Calculations on an N vacancy near the interface of amorphous Al2O3 on amorphous Si3N4 (1.8 Å into the amorphous Si3N4 from interface 2, at a site bonded to 3 Si) with hybrid DFT (HSE06) (remark: one site in one model; a metastable level; this method missed its lab check) yield a vertical trap level ET − EV(a-Si₃N₄) for charge +3 → +2 of 3.15 eV, a structural relaxation energy after vertical charging, q = +3 to q = +2 of 1.84 eV, a vertical trap level ET − EV(a-Si₃N₄) for charge +2 → +3 of -0.33 eV, a structural relaxation energy after vertical charging, q = +2 to q = +3 of 1.65 eV and a ΔQ (+3/+2) of 3.2 amu^½ Å.

With hybrid DFT (HSE06), we obtain for Na_i near the SiO₂/Si₃N₄ interface (4.4 Å into the amorphous Si3N4 from interface 2, bonded to 4 N at charge +1, bonded to 4 N at charge -1) (remark: one site in one model; a metastable level; this method missed its lab check) a vertical trap level ET − EV(a-Si₃N₄) for charge +1 → 0 of 4.26 eV, a structural relaxation energy after vertical charging, q = +1 to q = 0 of 1.40 eV, a vertical trap level ET − EV(a-Si₃N₄) for charge 0 → +1 of 1.22 eV, a structural relaxation energy after vertical charging, q = 0 to q = +1 of 1.64 eV and a ΔQ (+1/0) of 3.3 amu^½ Å.